Computed values

| formula | symmetry | system | functional | remark | result |
|---|---|---|---|---|---|
| SrMn2As2 | I4/mmm | at a temperature of 300 K | r2SCAN meta-GGA | - | frequency below which heat is carried in 100 nm grains (50%) 69 cm-1; frequency below which heat is carried in 100 nm grains (90%) 196 cm-1 |
| Ba6TeSe3S2 | C2/m | - | r²SCAN with spin–orbit coupling | - | undoped conductivity over relaxation time (900 K) 4.3e-05 ×10¹⁸ per Ω m s |
| GdBi2O4Br | P4/mmm | at a temperature of 600 K | r2SCAN meta-GGA | - | frequency below which heat is carried in 100 nm grains (50%) 61 cm-1; frequency below which heat is carried in 100 nm grains (90%) 322 cm-1 |
| Ag2BeGeS4 | I-4 | - | r2SCAN meta-GGA | - | Frohlich coupling (hole) 0.89; Frohlich coupling (electron) 0.44 |
| MnPtAsO6 | C2/c | - | r²SCAN+U | - | rms displacement along one axis at 0 K (Mn) 0.039 Å; rms displacement along one axis at 0 K (Pt) 0.025 Å; rms displacement along one axis at 0 K (As) 0.032 Å; rms displacement along one axis at 0 K (O) 0.051 Å |
| Fe2C2N3H3F5 | C2/c | - | r2SCAN meta-GGA | - | volume 10.7 Å³/atom |
| Mg5(BO3)3F | Pnma | - | r2SCAN meta-GGA | - | vibrational free energy (50 K) 97 meV/atom; vibrational free energy (100 K) 97 meV/atom; vibrational free energy (200 K) 92 meV/atom; vibrational free energy (298 K) 82 meV/atom; vibrational free energy (600 K) 20 meV/atom; vibrational free energy (1000 K) -112 meV/atom |
| BaAg2ZrS4 | I222 | - | r²SCAN+rVV10 and r²SCAN | - | largest shear thickness coupling k2 2.8 %; largest clamped film e31f 0.30 C/m²; largest harvesting figure 0.74 GPa |
| BaBiSbO6 | P-31c | - | r2SCAN meta-GGA | - | energy above hull 3 meV/atom; cohesive energy 4.44 eV/atom; density 6.25 g/cm³; formation energy with spin-orbit coupling -1.728 eV/atom |
| Na2CoP2O7 | P42/mnm | - | r²SCAN+U | has imaginary modes; without LO-TO splitting | highest zone-center phonon frequency 1232 cm-1 |
| SrVO3Cl | Pnma | at a temperature of 300 K | r2SCAN meta-GGA | - | frequency below which heat is carried (50%) 101 cm-1; frequency below which heat is carried (90%) 466 cm-1 |
| alpha-plumbic oxide | - | p-type carriers | r²SCAN with spin–orbit coupling | The undoped crystal's own electrons and holes change the coefficient by 10 μV/K or more up to 10²¹ per cm³ at 300 K, up to 10²¹ at 600 K and up to 10²¹ at 900 K, and the second set's often at heavier doping and lower temperature too. Those values, of which some even have their sign reversed, hang on the overlap, and on giving electrons and holes the same relaxation time. r2SCAN can close a real gap | Seebeck coefficient at 300 K (doping 1e+18 per cm³) -52 μV/K; Seebeck coefficient at 300 K (doping 1e+19 per cm³) -45 μV/K; Seebeck coefficient at 300 K (doping 1e+20 per cm³) 58 μV/K; Seebeck coefficient at 300 K (doping 1e+21 per cm³) 145 μV/K |
| CoSnTeO6 | P-31c | at a temperature of 600 K | r²SCAN+U | - | cubic forces at classical thermal displacements percent of harmonic 17; four phonon percent of heat carrying phonons scattering 10; tunnelling percent of conductivity 10 |
| delta-Ni2Al3 | P-3m1 | - | r2SCAN meta-GGA | - | mean linear thermal expansion at 300 K 9.8 ppm/K; mean linear thermal expansion from 300 to 1000 K 10.8 ppm/K; fully quasi harmonic thermal expansion at 300 K 10.2 ppm/K; mean Gruneisen parameter at 300 K 1.54; thermal pressure at 300 K 4.1 MPa/K; zero point swelling 0.63 % of volume |
| BiCuS2 | Pnma | at a temperature of 300 K | r²SCAN+rVV10 | - | median speed (heat carriers along the best direction) 1.3 km/s; median lifetime (heat carriers along the best direction) 31 ps |
| silver indium molybdate (AgInMo2O8) | P-3m1 | - | r2SCAN meta-GGA | has imaginary modes; without LO-TO splitting | highest zone-center phonon frequency 977 cm-1 |
| CaVF4 | I4_1md | - | r²SCAN+U | - | rms displacement at 298 K (Ca, c) 0.085 Å; rms displacement at 298 K (Ca, perpendicular to c) 0.106 Å; rms displacement at 298 K (V, c) 0.077 Å; rms displacement at 298 K (V, perpendicular to c) 0.089 Å; rms displacement at 298 K (F, c) 0.101 Å; rms displacement at 298 K (F, perpendicular to c) 0.133 Å |
| AgP3S6 | P2/c | conduction-band electrons | HSE06 with spin–orbit coupling | - | Seebeck coefficient at 900 K (doping 1e+18 per cm³) -741 μV/K; Seebeck coefficient at 900 K (doping 1e+19 per cm³) -543 μV/K; Seebeck coefficient at 900 K (doping 1e+20 per cm³) -346 μV/K; Seebeck coefficient at 900 K (doping 1e+21 per cm³) -159 μV/K |
| Ta8W | I4/mmm | - | r2SCAN meta-GGA | - | mean phonon frequency (Ta) 124 cm-1; mean phonon frequency (W) 134 cm-1 |
| YWN3 | P21/m | electrons | HSE06 with spin–orbit coupling | - | Seebeck coefficient at 300 K (doping 1e+18 per cm³) -440 μV/K; Seebeck coefficient at 300 K (doping 1e+19 per cm³) -247 μV/K; Seebeck coefficient at 300 K (doping 1e+20 per cm³) -88 μV/K; Seebeck coefficient at 300 K (doping 1e+21 per cm³) -20 μV/K |
| Y7ScO12 | C2/c | at 300 K | r2SCAN meta-GGA | - | frequency below which heat is carried (50%) 67 cm-1; frequency below which heat is carried (90%) 137 cm-1 |
| MgGaAlTeSe3 | P1 | - | r²SCAN and r²SCAN+rVV10 | signs depend on the cell's orientation | ions' part of the Pockels coefficient (r41) 0.52 pm/V; ions' part of the Pockels coefficient (r52) 0.46 pm/V; ions' part of the Pockels coefficient (r63) -0.11 pm/V; ions' part of the Pockels coefficient (r11) 0.34 pm/V; ions' part of the Pockels coefficient (r53) 0.36 pm/V; ions' part of the Pockels coefficient (r23) 0.13 pm/V |
| Nb3Au2 | I4/mmm | at a temperature of 600 K | r2SCAN meta-GGA | metallic, and in good metals electrons carry most of the heat; by r2SCAN, their part is 26 W/(m K) at 300 K; the lattice part leaves out scattering by electrons, so may be too high | lattice thermal conductivity 2.9 W/(m K); isotopically pure lattice thermal conductivity 2.9 W/(m K); lattice thermal conductivity in 100 nm grains 2.1 W/(m K); lattice thermal diffusivity 1.2 mm²/s; isochoric heat capacity 2.32 MJ/(m³ K); heat capacity weighted anharmonic linewidth percent of frequency 2.0 |
| Ag2TiTeO6 | R3 | holes | r²SCAN with spin–orbit coupling | The undoped crystal's own electrons and holes change the coefficient by 10 μV/K or more up to 10¹⁸ per cm³ at 900 K, and the second set's often at heavier doping and lower temperature too. Those values hang on the gap, and on giving electrons and holes the same relaxation time. r2SCAN usually makes a gap too narrow. HSE06 gives these bands a gap of 2.41 eV | highest power factor over relaxation time (300 K) 27 ×10¹⁰ W/(m K² s); highest power factor over relaxation time (600 K) 32 ×10¹⁰ W/(m K² s); highest power factor over relaxation time (900 K) 30 ×10¹⁰ W/(m K² s) |